WC gives a Zn(Ni) center (next to 4 Mn and 8 Ni) in MnPdNi6 (space group P4/mmm) (16.7% Zn) a density of states within about 0.4 eV of the Fermi level of 1.262 states/eV per atom, a spin polarisation near the Fermi level of -12.13 %, a net spin moment of the cell of 5.012 μB and a largest spin moment on one atom of 2.994 μB. DFT (r2SCAN) gives a neutral v(Pd) center in FePtPd2Ni4 (space group P4mm) (32-atom cell) a density of states within about 0.4 eV of the Fermi level of 0.927 states/eV per atom, a spin polarisation near the Fermi level of -64.31 %, a net spin moment of the cell of 28.55 μB and a largest spin moment on one atom of 3.285 μB. WC gives a Ni(Mn) center in MnCo2 (space group P-3m1) (1 in 9) a density of states within about 0.4 eV of the Fermi level of 1.538 states/eV per atom. DFT (LDA) gives NbSnS2Se2 (space group Pmm2) a density of states within about 0.4 eV of the Fermi level of 0.332 states/eV per atom. revPBE+D3(BJ) gives a Zn(Mg) center in MgAg (space group R-3m) (25% Zn) a density of states within about 0.4 eV of the Fermi level of 0.315 states/eV per atom. revPBE predicts that Mo substituting for Hf in HfZrCN (space group R3m) (1 in 7) has a density of states within about 0.4 eV of the Fermi level of 0.232 states/eV per atom. DFT (r2SCAN) gives a neutral v(W) center (site 1 of 3) in NbW3S2Se6 (space group P1) (24-atom cell) a density of states within about 0.4 eV of the Fermi level of 0.427 states/eV per atom. DFT-PBEsol gives an In(Ag) center in La2AuAgSb4 (space group P-4m2) (1 in 4) (remark: doubtful) a density of states within about 0.4 eV of the Fermi level of 0.247 states/eV per atom. DFT-PBE gives La6GaAs (space group P4/mmm) a density of states within about 0.4 eV of the Fermi level of 1.199 states/eV per atom. vdW-DF-C09 gives ZrTi5N6 (space group C2/m) a density of states within about 0.4 eV of the Fermi level of 0.392 states/eV per atom. DFT (LDA) predicts that Co2NiSi6 (space group I4/mmm) has a density of states within about 0.4 eV of the Fermi level of 0.258 states/eV per atom. SCAN gives a neutral Zr(Ta) center in Zr3TaC4 (space group R-3m) (32-atom cell) a density of states within about 0.4 eV of the Fermi level of 0.184 states/eV per atom.